Simulation summary

SevenNet-0 (machine-learned potential) run on In₂AgAu₃Sn₃ (space group P3m1), under +2.25% shear between [11-20] and [0001] finished: strain energy Es = 0.181 meV atom⁻¹, shear component of the stress tensor = 0.107 GPa
PBEsol run on SmYCo (space group Immm), +1% biaxial strain in the (100) plane, other dimensions held (remark: doubtful) finished: magnetic moment = 1.99 μB per atom
SevenNet-l3i5 (machine-learned potential) run on Pt₂Ni₉Ge (space group I4/mmm), ordered, space group I4/mmm, 67% unlike pairs finished: volume = 11.8 Å^3/atom
r2SCAN+rVV10 run on Ni₁₀SnSiSe₄ (space group Cmmm), uniaxial [001] strain of -0.8% finished: volume = 14.6 Å^3/atom